Simulation summary

According to r2SCAN, Mn2Au6Al [P4_2/mnm, tetragonal] has a N(EF) of 0.25 per eV per atom.